Calculated properties

* Si: the Si(001) surface with 1 Ga and 3 H added, structure 0bf6cd: DFT-r2SCAN energy relative to the starting structure -0.74 eV